{"compound": "Zn3Rh2La", "space_group": "P6/mmm, #191", "system": "uniaxial [1-100] strain of +2%, laterally clamped", "method": "HSE06 hybrid DFT", "density of states within about 0.2 eV of the Fermi level [states/eV per atom]": 0.503, "energy relative to the unstrained cell [meV/atom]": 2.701, "uniaxial stress, positive in tension [GPa]": 2.498}
{"compound": "InBSb2", "space_group": "P-4m2, #115", "system": "uniaxially strained by -1.6% along [001]", "method": "DFT-LDA", "density of states within about 0.2 eV of the Fermi level [states/eV per atom]": 0.100, "energy relative to the unstrained cell [meV/atom]": 1.462, "uniaxial stress, positive in tension [GPa]": -1.257}
{"compound": "ordered Hf0.5Ti0.5SeTe", "space_group": "P2/m, #10", "system": "uniaxially strained by -2% along [010]", "method": "rVV10", "density of states within about 0.2 eV of the Fermi level [states/eV per atom]": 0.307, "energy relative to the unstrained cell [meV/atom]": 2.248, "uniaxial stress, positive in tension [GPa]": -1.383}
{"compound": "AlGa2PSb2", "space_group": "I-4m2, #119", "system": "keeping the Ga2AlAsSb2 lattice", "method": "OFR2", "density of states within about 0.2 eV of the Fermi level [states/eV per atom]": 0.380}
{"compound": "NiLaSr2", "space_group": "P4mm, #99", "method": "DFT-LDA", "density of states within about 0.2 eV of the Fermi level [states/eV per atom]": 0.974, "mean Fermi velocity [10⁵ m/s]": 2.465}
{"compound": "In3TeSeS", "space_group": "P3m1, #156", "method": "rev-vdW-DF2", "remark": "doubtful", "density of states within about 0.2 eV of the Fermi level [states/eV per atom]": 0.423}
{"compound": "Sn4CuIr", "space_group": "P4/mmm, #123", "method": "MS-B86bl", "density of states within about 0.2 eV of the Fermi level [states/eV per atom]": 0.353}
{"compound": "ZrAgGa2", "space_group": "P4/mmm", "method": "sX-LDA", "density of states within about 0.2 eV of the Fermi level [states/eV per atom]": 0.291, "mean Fermi velocity [10⁵ m/s]": 7.437}
{"compound": "HfIn3N4", "space_group": "Pm-3m", "system": "+0.8% biaxial strain in the (110) plane", "method": "HSE06 hybrid DFT", "density of states within about 0.2 eV of the Fermi level [states/eV per atom]": 0.242, "energy relative to the unstrained cell [meV/atom]": 1.065, "mean in-plane stress, positive in tension [GPa]": 1.725}
{"compound": "PdInO2", "space_group": "P63/mmc", "method": "DFT (PBEsol)", "density of states within about 0.2 eV of the Fermi level [states/eV per atom]": 0.190, "shear modulus (Hill average) [GPa]": 44.43, "Young's modulus (Hill average) [GPa]": 120.8, "elastic constant C11 [GPa]": 178.6, "elastic constant C12 [GPa]": 88.55, "elastic constant C13 [GPa]": 111.1}
{"compound": "Ni2LaSi2", "space_group": "I4/mmm, #139", "system": "keeping the ScNi2Si2 lattice", "method": "DFT (PBEsol)", "remark": "doubtful: the average over energy may be far from the value at the Fermi level itself, and can even change the other way", "density of states within about 0.2 eV of the Fermi level [states/eV per atom]": 0.847}
{"compound": "Rh5Ta3", "space_group": "Cmmm, #65", "system": "+1.6% biaxial (001) strain at constant perpendicular cell length", "method": "optB88-vdW", "density of states within about 0.2 eV of the Fermi level [states/eV per atom]": 0.793}
{"compound": "In2CuAg", "space_group": "Pm", "method": "r2SCAN meta-GGA", "density of states within about 0.2 eV of the Fermi level [states/eV per atom]": 0.332}
{"compound": "BaLi3", "space_group": "Pmmm", "system": "on the lattice of BaMg3", "method": "HSE06 hybrid DFT", "remark": "doubtful", "density of states within about 0.2 eV of the Fermi level [states/eV per atom]": 0.743, "mean Fermi velocity [10⁵ m/s]": 3.867}
{"compound": "SnTlRh2Ca", "space_group": "I4mm, #107", "system": "at 5 GPa", "method": "HSE12s", "density of states within about 0.2 eV of the Fermi level [states/eV per atom]": 0.333}
{"compound": "Al4Cu3Rh", "space_group": "P4/mmm, #123", "method": "SOGGA", "density of states within about 0.2 eV of the Fermi level [states/eV per atom]": 0.331}
{"compound": "SiTe", "space_group": "F-43m, #216", "method": "r2SCAN+rVV10", "density of states within about 0.2 eV of the Fermi level [states/eV per atom]": 0.451, "mean Fermi velocity [10⁵ m/s]": 5.331, "energy relative to the Cmc21 structure [meV/atom]": 717.4}
{"compound": "Sc2SeTe2", "space_group": "R-3m, #166", "method": "optB86b-vdW", "density of states within about 0.2 eV of the Fermi level [states/eV per atom]": 0.076}
{"compound": "V4CrNi", "space_group": "P4/mmm", "method": "HSEsol", "density of states within about 0.2 eV of the Fermi level [states/eV per atom]": 0.772}
{"compound": "AgLaMgY", "space_group": "F-43m, #216", "method": "HSE06 hybrid DFT", "density of states within about 0.2 eV of the Fermi level [states/eV per atom]": 0.920, "mean Fermi velocity [10⁵ m/s]": 3.517}
{"compound": "ScPtGa", "space_group": "P63/mmc", "system": "on the lattice of TiPtGa", "method": "HISS+SOC", "density of states within about 0.2 eV of the Fermi level [states/eV per atom]": 0.226}
{"compound": "GaMn", "space_group": "Cmcm, #63", "method": "DFT (PBEsol)", "density of states within about 0.2 eV of the Fermi level [states/eV per atom]": 0.540, "mean Fermi velocity [10⁵ m/s]": 3.701, "spin polarisation near the Fermi level [%]": -8.26, "largest spin moment on one atom [μB]": 2.534}
{"compound": "W3GeSi2", "space_group": "P4/mmm", "method": "r2SCAN meta-GGA", "density of states within about 0.2 eV of the Fermi level [states/eV per atom]": 0.903, "Drude plasma energy (mean over directions) [eV]": 6.765, "Drude plasma energy (in the basal plane) [eV]": 7.358, "Drude plasma energy (along c) [eV]": 5.386, "resistivity times mean free path, ρλ (mean over directions) [10⁻¹⁶ Ω m²]": 6.108, "resistivity times mean free path, ρλ (in the basal plane) [10⁻¹⁶ Ω m²]": 5.260}
{"compound": "FeCrTa2", "space_group": "Fm-3m, #225", "system": "+1% isotropic strain within the (001) plane", "method": "DFT (PBEsol)", "density of states within about 0.2 eV of the Fermi level [states/eV per atom]": 0.511, "mean Fermi velocity [10⁵ m/s]": 2.920, "energy relative to the unstrained cell [meV/atom]": 4.576, "mean in-plane stress, positive in tension [GPa]": 5.141}
{"compound": "AlV2C MAX phase", "system": "uniaxially strained by +3% along [1-100]", "method": "optB88-vdW", "density of states within about 0.2 eV of the Fermi level [states/eV per atom]": 0.615, "energy relative to the unstrained cell [meV/atom]": 9.507, "uniaxial stress, positive in tension [GPa]": 7.984}
{"compound": "Al2Y", "space_group": "I4/mmm", "method": "r2SCAN meta-GGA", "density of states within about 0.2 eV of the Fermi level [states/eV per atom]": 0.695}
{"compound": "TaZrGe2Si2", "space_group": "C2/m, #12", "method": "DFT (PBEsol)", "density of states within about 0.2 eV of the Fermi level [states/eV per atom]": 0.507, "shear modulus (Hill average) [GPa]": 89.48, "Young's modulus (Hill average) [GPa]": 220.4, "Drude plasma energy (mean over directions) [eV]": 5.124, "resistivity times mean free path, ρλ (mean over directions) [10⁻¹⁶ Ω m²]": 11.79, "Poisson's ratio (Hill average)": 0.232}
{"compound": "CaZnAgIn", "space_group": "F-43m", "method": "HSE06 hybrid DFT", "density of states within about 0.2 eV of the Fermi level [states/eV per atom]": 0.252, "mean Fermi velocity [10⁵ m/s]": 10.75, "shear modulus (Hill average) [GPa]": 22.33, "Young's modulus (Hill average) [GPa]": 58.59, "elastic constant C11 [GPa]": 69.15, "elastic constant C12 [GPa]": 43.31}
{"compound": "SrLaCu2P2", "space_group": "P-3m1", "method": "HSE06 hybrid DFT", "density of states within about 0.2 eV of the Fermi level [states/eV per atom]": 0.308}
{"compound": "ZrSc4N4", "space_group": "I4/m, #87", "method": "DFT (PBEsol)", "density of states within about 0.2 eV of the Fermi level [states/eV per atom]": 0.312, "shear modulus (Hill average) [GPa]": 127.2, "Young's modulus (Hill average) [GPa]": 308.4, "elastic constant C11 [GPa]": 351.7, "elastic constant C12 [GPa]": 77.50, "elastic constant C13 [GPa]": 99.45}
{"compound": "Sr2CuO3", "space_group": "Immm", "system": "-1% uniaxial strain along [001]", "method": "DFT (PBEsol)", "density of states within about 0.2 eV of the Fermi level [states/eV per atom]": 0.113, "energy relative to the unstrained cell [meV/atom]": 0.853, "uniaxial stress, positive in tension [GPa]": -1.955}
{"compound": "Sc2N", "space_group": "I4_1/amd, #141", "method": "r2SCAN+rVV10", "density of states within about 0.2 eV of the Fermi level [states/eV per atom]": 0.930}